formula & space group & method & result \\
\hline
SrHfN2 & P4/nmm & r²SCAN + spin-orbit coupling & band gap Eg including spin-orbit coupling (r2SCAN) 1.90 eV \\
KBi2CuS4 & Cmc21 & r²SCAN & electron m* (∥ a) 0.17 m_0; effective mass of electrons along the crystallographic b axis 0.50 m_0; me* along c 2.3 m_0 \\
Li4HfGeO6 & C2 & r²SCAN & mh* (7° from c*) 1.7 m_0; mh* (7° from a) 3.0 m_0; hole effective mass along the b axis 8.8 m_0 \\
CsY2InS4 & P-6m2 & r²SCAN+rVV10 & energy above the hull (EAH) 49 meV/atom; E_coh 4.95 eV atom⁻¹; ρ 4.27 g cm⁻³ \\